Computed values

[optB86b-vdW] TaV2Ge6 (space group C222, no. 21), hafnium incorporated on the vanadium sublattice, 1 in 8: density of states within about 0.4 eV of the Fermi energy = 0.441 states/eV per atom
[DFT-r2SCAN] LuBiO3(100) surface (space group Pnma, no. 62), 12.2 Å film: surface energy σ = 0.97 J m⁻²
[rVV10] Ni2PTe2 (space group P63/mmc), Fe substituting for Ni, 1 in 12: density of states within about 0.4 eV of the Fermi energy = 0.657 states/eV per atom
[DFT-HSE06] Ca2HgI4 (space group R-3m), neutral Ca vacancy, 28-atom cell (remark: doubtful): theoretical largest energy gap near the Fermi level = 1.711 eV
[DFT (LDA)] GaSF (space group R3m, no. 160): theoretical lowest direct band-gap energy E_dir = 3.125 eV
[DFT-r2SCAN] lithium indium tungstate (LiInW2O8) (space group C2/c, no. 15), nitrogen incorporated on the oxygen sublattice (site 4 of 4), 1 in 32: cell spin magnetic moment = 1 Bohr magnetons, largest atomic spin magnetic moment = 0.652 Bohr magnetons
[r2SCAN+rVV10] WOF3 (space group Cmcm), sheet, 1 layer: vacuum work function = 5.54 eV
[DFT (LDA)] Ta2PtPd4(100) surface (space group C2/m, no. 12), 13.3 Å film: density of states within about 0.2 eV of the Fermi energy = 0.626 states/eV per atom
[DD-r2SCANH] FrMnBr3 (space group P63/mmc), Cl substituting for Br, 1 in 18 (remark: not the ground state): theoretical largest energy gap near the Fermi level = 5.625 eV, theoretical gap between the highest occupied and lowest unoccupied levels = 5.625 eV, cell spin magnetic moment = 30 Bohr magnetons, largest atomic spin magnetic moment = 4.602 Bohr magnetons
[DFT-HSE06] ordered Zr0.5Ti0.5Fe (space group P4/mmm, no. 123), neutral zirconium vacancy, 32-atom cell (remark: doubtful: the average over energy may be far from the value at the Fermi level itself, and can even change the other way): density of states within about 0.4 eV of the Fermi energy = 0.261 states/eV per atom
[PET-MAD-S 1.6 (machine-learned potential)] ordered Cd0.6Zn0.4Te0.2Se0.8 (space group Cm, no. 8): isotropic aggregate V_S = 1.864 km s⁻¹, Debye temperature from elastic constants = 206.5 K
[DFT-r2SCAN] La2ScTiO6(010) surface (space group P2_1/c, no. 14), 5.7 Å film: EA = 2.02 eV
[DFT (LDA)] Pb4Ti2ZrSnO12 (space group Fmm2, no. 42) (remark: doubtful): hole effective mass m_h* harmonically averaged over directions = 0.560 m₀
[DFT-HSE06] NaBaScSi2O7 (space group P2_1/m, no. 11), neutral oxygen vacancy (site 2 of 5), 24-atom cell, from the pure elements: formation energy E_f = 5.95 eV
[DFT-PBEsol] Ba2AuSb, (110)-oriented slab, about 12 Å thick (on the ordered crystal's own axes), with Bi for the outermost Sb: average nearest-neighbor distance = 3.355 Å, height difference Δz between the highest and lowest atoms = 8.746 Å, substituent–host nearest-neighbor distance in the film = 3.518 Å
[r2SCAN+rVV10] ordered Zr0.5Ti0.5Se2 (space group P2/m, no. 10), tin incorporated on the selenium sublattice (next to 1 Ti and 2 Zr), 1 in 16: substitution energy = 2.78 eV
[DFT-HSE06] PbNbF6(001) surface (space group Fm-3m, no. 225), 8.8 Å film: vacuum work function = 3.17 eV
[DFT-r2SCAN] Y6SiS5 (space group C2/m, no. 12), selenium incorporated on the sulfur sublattice (site 2 of 3), 5% Se: unit cell dimension a = 6.858 Å, b-axis length = 11.91 Å, lattice constant c = 6.856 Å, average distance from the impurity site to the 6 nearest atoms = 2.871 Å, volume change per atom = 0.456 %
[DFT-r2SCAN] Mg2Zn2Al (space group P4/mbm, no. 127): density of states within about 0.2 eV of the Fermi energy = 0.354 states/eV per atom
[OFR2] Sc3Pd4Ag (space group R-3m), Co substituting for Pd (next to 3 Ag, 6 Pd and 5 Sc), 1 in 16 (remark: doubtful: it includes the strain energy of another functional's geometry): substitution energy = 1.46 eV
[DFT-r2SCAN] Fe5Co3Pd2 (space group C2/m, no. 12): volume = 12.4 Å^3/atom
[rev-vdW-DF2] Y4C5 (space group Pbam, no. 55), lanthanum incorporated on the yttrium sublattice (5-fold site), 1 in 16 (remark: doubtful: the cells may differ in a second way, such as a distortion that only some of them made, so their differences needn't come from the stated change): density of states within about 0.4 eV of the Fermi energy = 0.334 states/eV per atom
[DFT-PBEsol] La2Cu4Ge3As (space group P4mm, no. 99): density of states within about 0.4 eV of the Fermi energy = 0.250 states/eV per atom
[WC] indium arsenide (InAs) (space group P4_2/mnm, no. 136), (001) surface plane, 10.8 Å film: theoretical lowest direct band-gap energy E_dir = 0.183 eV [expt.: bulk InAs (F-43m): band gap 0.35 eV (300 K)]
[DFT-r2SCAN] rock-salt zirconium carbide, cerium incorporated on the zirconium sublattice, 1 in 16: substitution energy = 2.37 eV
[DFT-PBEsol] AlGeTe3, free-standing 2D crystal: EA = 4.04 eV
[r2SCAN+rVV10] InGa5As4Sb2 (space group P3m1): theoretical gap between the highest occupied and lowest unoccupied levels = 0.000 eV
[DFT-HSE06] magnesium cyanamide (MgCN2) (space group Pnma, no. 62), (010) surface plane, 8.1 Å film: theoretical bandgap = 4.65 eV
[DFT-HSE06] Ag3SbSe3 (space group R-3, no. 148), neutral helium interstitial defect, 28-atom cell: theoretical largest energy gap near the Fermi level = 1.035 eV, theoretical gap between the highest occupied and lowest unoccupied levels = 1.035 eV
[r2SCAN-L] LN-type zinc metatitanate, molybdenum incorporated on the titanium sublattice, 1 in 8: cell spin magnetic moment = 2 Bohr magnetons, largest atomic spin magnetic moment = 1.542 Bohr magnetons
[DFT-PBEsol] Ti3Mo4RuN8 (space group Cm, no. 8): density of states within about 0.4 eV of the Fermi energy = 0.360 states/eV per atom
[HSE12s] YScB4 (space group P6/mmm, no. 191): density of states within about 0.4 eV of the Fermi energy = 0.244 states/eV per atom